First-principles data

[optB88-vdW] Ga2TeSe (space group R3m), sheet, 3 layers (remark: doubtful): electron affinity (EA) = 4.00 eV
[DFT-PBEsol] Li₂ZnSi₃(11-20) slab (space group #156), 4.1 Å thick film: electron affinity (EA) = 3.79 eV
[DFT-HSE06] ordered MgS₀.₅Te₀.₅(11-20) slab (space group #156), 10.7 Å thick film: electron affinity (EA) = 2.93 eV
[DFT (LDA)] In₂Ga₂S₃Te (space group #8), 2D form, thickness of 2 layers (remark: doubtful): electron affinity (EA) = 4.70 eV
[DFT-PBE] AgBiSCl₂(100) slab (space group #63), 4.0 Å thick film: electron affinity (EA) = 4.55 eV
[DFT-r2SCAN] AgInS2 (space group Pna21), (010) surface, 8.2 Å film: electron affinity (EA) = 4.45 eV
[LAK] LuOF (space group R-3m), (0001) surface, 6.2 Å film: electron affinity (EA) = 2.09 eV
[DFT-r2SCAN] SnPb₂Se₂Te(100) slab (space group #71), 4.3 Å thick film: electron affinity (EA) = 3.43 eV
[DFT-PBE] NaLiAl₂O₄(010) slab (space group #12), 7.1 Å thick film: electron affinity (EA) = 2.22 eV
[HSE06@PBE] rutile GeO₂(100) slab, 6.7 Å thick film: electron affinity (EA) = 6.02 eV
[PBE+D3(BJ)] Al2PAs (space group R3m), (11-20) surface, 9.9 Å film: electron affinity (EA) = 4.58 eV
[HSE06@PBE] Bi2Sb2Se3Te3 (space group Pm), sheet, 2 layers (remark: doubtful): electron affinity (EA) = 4.18 eV
[DFT-PBE] InAlP2 (space group Pmc21), (010) surface, 20.8 Å film: electron affinity (EA) = 3.89 eV
[PBE0@PBE] ordered ZnS₀.₅Se₀.₅(010) slab (space group #8), 5.8 Å thick film: electron affinity (EA) = 2.80 eV
[DFT-HSE06] Ga₃PAs₂(010) slab (space group #44), 6.0 Å thick film: electron affinity (EA) = 4.49 eV
[RPBE] zinc-blende GaP(110) slab, 3.8 Å thick film: electron affinity (EA) = 3.45 eV [measured: electron affinity 3.45 eV (single crystal, (110) face, cleaved surface, approximate preliminary value, photoemission)]
[DFT (LDA)] GaSe, sheet: electron affinity (EA) = 4.04 eV
[DFT-r2SCAN] delafossite LaCuO₂(11-20) slab, 5.7 Å thick film: electron affinity (EA) = 1.38 eV
[PBE+D3(BJ)] Sb₂SeTe₂ (space group #160), 2D form, thickness of 2 layers (remark: doubtful): electron affinity (EA) = 4.89 eV
[HSE06@PBE] ordered Si₁.₅Ge₀.₅C(110) slab (space group #20), 13.6 Å thick film: electron affinity (EA) = 3.94 eV
[DFT (LDA)] KYF4 (space group R-3m), (11-20) surface, 5.9 Å film: electron affinity (EA) = 1.26 eV
[DFT-PBEsol] InGaO3 (space group R-3), (0001) surface, 18.8 Å film: electron affinity (EA) = 4.58 eV
[HSE06@PBE] Cs2ClBr (space group R-3m), (10-10) surface, 4.4 Å film: electron affinity (EA) = 1.61 eV
[HSE06@PBE] ordered Ge₀.₅Si₀.₅O₂(001) slab (space group #4), 14.0 Å thick film: electron affinity (EA) = 4.88 eV